Compound; Symmetry; Functional; Remark; n at 589 nm
tetragonal Al2Au2Ba; No. 129; rSCAN; doubtful; 2.099